Computed values

Formula & Symmetry & Case & Theory & Remark & Result \\
\hline
monoclinic Zn2Si2P3Sb & No. 5 & - & HISS & - & modulus of rigidity (Hill average) 55.55 GPa; polycrystalline Young's modulus (Hill) 137.4 GPa; isotropic Poisson ratio (VRH) 0.237; aggregate compressional wave velocity V_P 6.314 km/s; isotropic aggregate V_S 3.709 km/s; Debye temperature from elastic constants 446.2 K \\
orthorhombic AlAg & No. 59 & (001) surface plane, 4.7 Å thick film & r2SCAN & - & surface energy per unit area 1.35 J/m^2 \\
rhombohedral ZnCd4SSe4 & No. 160 & - & r2SCAN & - & computed widest gap in the density of states around E_F 1.091 eV; computed energy of the lowest unoccupied state relative to the highest occupied state 1.091 eV \\
monoclinic Se2Cl & No. 12 & Sb-on-Se substitution (SbSe) (3-fold site), site fraction 1/24 & LDA & doubtful: it includes the strain energy of another functional's geometry & energy of substitution -0.11 eV \\
Ca2Au2Mg3ZnGa2 & C2 & - & r2SCAN & - & computed band-gap energy 0.00 eV \\
triclinic In2AgSe3I & No. 1 & - & PBEsol & - & cell parameter a 4.143 Å; b 7.225 Å; cell parameter along the c axis 7.456 Å; theoretical density 5.529 g/cm^3; ⟨d_NN⟩ 2.605 Å; average distance d_avg from Ag to the 4 nearest atoms 2.649 Å \\
Na2Be5Zn3P6 & Cm & - & MACE-MPA-0 (machine-learned potential) & - & isotropic aggregate V_S 2.966 km/s; Debye temperature from elastic constants 390.8 K \\
rhombohedral SnPb4S5 & No. 166 & - & PET-OMat-S (machine-learned potential) & - & volume 26.6 Å³ per atom \\
Ga2HfY2 & - & (100) slab, roughly 14 angstroms thick, using the ordered phase's crystallographic axes, outermost gallium atoms replaced by indium & HSE03 & - & mean density of states in a window of roughly ±0.2 eV centred on E_F 0.844 states/eV per atom \\
Ba5ZnIn2 & Pbam & (010) surface, 7.1 Å film & r2SCAN+SOC & - & mean density of states in a window of roughly ±0.2 eV centred on E_F 0.824 states/eV per atom \\
rhombohedral CuRbCs4Sb2 & No. 166 & (10-10) surface plane, 9.1 Å thick film & PBEsol & - & electron work function 1.58 eV \\
Mg7Sn & I4/mmm & Bi substituting for Sn, 1 in 9 & HSE06 & - & mean density of states in a window of roughly ±0.4 eV centred on E_F 0.343 states/eV per atom \\